* amorphous In-Ga-Zn oxide (In:Ga:Zn = 1:2:1), O atom (bonded to 1 In and 2 Ga at 1.86 to 2.18 Å), defect-free, quenched sample 5: r2SCAN (remark: such values missed their lab check; a learned potential made the glass) ¹⁷O QCC (C_Q) 5.55 MHz, quadrupole asymmetry parameter η 0.25